Simulation summary

r²SCAN gives the Lu-W-Re compound LuWRe (Imma, #74) a density of 16.30 g/cm³, an energy above competing phases of 10 meV/atom, a cohesive energy of 6.78 eV/atom and a states at Fermi level of 0.54 per eV per atom.
r²SCAN predicts that Sr3Al2O5Te (P213, #198) has a density of 4.10 g/cm³, an energy above competing phases of 50 meV/atom and a cohesive energy of 5.63 eV/atom.
As measured, LaMg2 (Fd-3m) has a density of 3.677 g/cm³. r²SCAN predicts that C15 LaMg2 (Fd-3m) has a density of 3.66 g/cm³, an energy above competing phases of -7 meV/atom and a states at Fermi level of 0.75 per eV per atom.
PBEsol predicts that the Ac-Pt compound AcPt3 (Pm-3m, #221) has a density of 17.59 g/cm³ and a states at Fermi level of 0.62 per eV per atom.
r²SCAN predicts that NaNdTi2O6 (sodium neodymium titanium oxide) (Pmc21, #26) has a density of 5.22 g/cm³ and an energy above competing phases of -26 meV/atom.
r²SCAN gives the Ca-Pd-Cu compound Ca2Pd2Cu (Immm, #71) a density of 5.77 g/cm³, an energy above competing phases of -11 meV/atom, a cohesive energy of 3.83 eV/atom and a states at Fermi level of 0.31 per eV per atom.
r²SCAN predicts that rubidium bromate (R3m, #160) has a density of 3.94 g/cm³, an energy above competing phases of 134 meV/atom and a cohesive energy of 2.80 eV/atom.
When YAgTe2 (trigonal, CuScS2 type, P3m1) is measured, the density is 6.6 g/cm³ (X-ray). r2SCAN+rVV10 gives YAgTe2 (P-3m1) a density of 6.58 g/cm³, an energy above competing phases of 7 meV/atom and a cohesive energy of 4.19 eV/atom.
optB86b-vdW predicts that germanium dibromide (Pmn21, #31) has a density of 4.36 g/cm³ and an energy above competing phases of 23 meV/atom.
r²SCAN predicts that SbBO4 (I-4) has a density of 4.13 g/cm³ and a cohesive energy of 5.08 eV/atom.
r2SCAN+rVV10 predicts that La6Ge3I5 (C2/m, #12) has a density of 5.52 g/cm³, an energy above competing phases of -13 meV/atom, a cohesive energy of 4.65 eV/atom and a states at Fermi level of 0.23 per eV per atom.
r²SCAN predicts that TiMoB4 (titanium molybdenum boride) (P6/mmm, #191) has a density of 6.03 g/cm³, an energy above competing phases of 71 meV/atom, a cohesive energy of 6.56 eV/atom and a states at Fermi level of 0.36 per eV per atom.
r²SCAN predicts that Lu3ScPb2Te2 (lutetium scandium lead telluride) (R3m, #160) has a density of 9.10 g/cm³, an energy above competing phases of 25 meV/atom, a cohesive energy of 4.37 eV/atom and a states at Fermi level of 0.16 per eV per atom.
r²SCAN predicts that the La-Rh-Al compound LaRh4Al6 (P-6m2, #187) has a density of 6.53 g/cm³, an energy above competing phases of 145 meV/atom, a cohesive energy of 5.15 eV/atom and a states at Fermi level of 0.42 per eV per atom.
r²SCAN predicts that Mg2PtGe (magnesium platinum germanide) (P63/mmc, #194) has a density of 7.46 g/cm³, an energy above competing phases of 9 meV/atom, a cohesive energy of 3.85 eV/atom and a states at Fermi level of 0.18 per eV per atom.
PBE predicts that the Ba-Cu-Ag compound BaCuAg (Pmma, #51) has a density of 6.11 g/cm³, an energy above competing phases of 32 meV/atom, a cohesive energy of 2.81 eV/atom and a states at Fermi level of 0.42 per eV per atom.
r²SCAN gives BeB2C2 (Pmc21, #26) a density of 2.29 g/cm³ and a cohesive energy of 6.42 eV/atom.
When BeF2 (amorphous, vitreous) is measured, the density is 2 g/cm³. When BeF2 (cristobalite) is measured, the cohesive energy is 4.94 eV per atom. r2SCAN+rVV10 gives beryllium fluoride (Cc, #9) a density of 1.65 g/cm³, an energy above competing phases of 30 meV/atom and a cohesive energy of 5.38 eV/atom.
r²SCAN predicts that the Nb-Re-Co compound Nb3ReCo2 (P4/mmm, #123) has a density of 10.58 g/cm³, an energy above competing phases of 18 meV/atom, a cohesive energy of 6.23 eV/atom and a states at Fermi level of 0.43 per eV per atom.
r²SCAN predicts that Ta6IrSi (tantalum iridium silicide) (Pm-3, #200) has a density of 16.12 g/cm³, an energy above competing phases of 113 meV/atom, a cohesive energy of 7.84 eV/atom and a states at Fermi level of 0.85 per eV per atom.
r2SCAN+rVV10 predicts that RbAuSe (rubidium gold selenide) (Pmma, #51) has a density of 6.44 g/cm³, an energy above competing phases of 5 meV/atom and a cohesive energy of 3.26 eV/atom.
r2SCAN+rVV10 predicts that the Li-Pb-Bi compound Li2PbBi (I4/mmm, #139) (no spin) has a density of 7.75 g/cm³, a cohesive energy of 2.59 eV/atom and a states at Fermi level of 0.191 per eV per atom.
r2SCAN+rVV10 predicts that germanium ditelluride (I-42d, #122) has a density of 5.36 g/cm³ and a cohesive energy of 3.04 eV/atom.
r²SCAN gives the Dy-Hg-Sn compound Dy2Hg2Sn (Immm, #71) a density of 10.95 g/cm³ and a states at Fermi level of 0.676 per eV per atom.
r²SCAN predicts that the Mg-Rh-Al compound MgRh2Al (P4/mmm, #123) has a density of 7.65 g/cm³, an energy above competing phases of -13 meV/atom and a states at Fermi level of 0.27 per eV per atom.
r²SCAN gives LiTiGeBO6 (P1, #1) a density of 3.17 g/cm³ and a cohesive energy of 5.82 eV/atom.
r²SCAN predicts that Li2V8Au3H7 (lithium vanadium gold hydride) (I-4m2, #119) has a density of 8.11 g/cm³, a cohesive energy of 3.61 eV/atom and a states at Fermi level of 0.251 per eV per atom.
r²SCAN predicts that Na3Dy(BO3)2 (P212121, #19) has a density of 3.95 g/cm³ and an energy above competing phases of 8 meV/atom.
r2SCAN+rVV10 predicts that Cs2Pb2Sn2O7 (cesium lead tin oxide) (P-3m1, #164) has a density of 5.92 g/cm³, an energy above competing phases of 87 meV/atom and a cohesive energy of 4.28 eV/atom.
r²SCAN gives Ga3AlSn4O4(BO3)4 (P-1) a density of 4.90 g/cm³, an energy above competing phases of 41 meV/atom and a cohesive energy of 5.57 eV/atom.
r²SCAN predicts that NdAlSi (I41md) has a density of 5.09 g/cm³, an energy above competing phases of -69 meV/atom and a states at Fermi level of 0.06 per eV per atom.
r²SCAN predicts that NaAcS2 (sodium actinium sulfide) (P3m1, #156) has a density of 4.63 g/cm³, an energy above competing phases of 47 meV/atom and a cohesive energy of 4.69 eV/atom.